Simulation summary

r2SCAN, with independent particles run on tetragonal Th₂SbN₂ (I4/mmm, no. 139) finished: k (film, λ = 365 nm) = 1.20, film n at 365 nm = 3.63
r2SCAN, with independent particles run on Li2Y4InGe4 (C2/m) finished: k (film, λ = 365 nm) = 2.56, film n at 365 nm = 2.65
r2SCAN+U with the gap of HSE06, with independent particles run on α-Cu₃V₂O₈ (P-1, no. 2) finished: k (film, λ = 365 nm) = 0.08, film n at 365 nm = 2.53
r2SCAN, with independent particles run on HfTe5 (Cmcm) finished: k (film, λ = 365 nm) = 1.80, film n at 365 nm = 2.60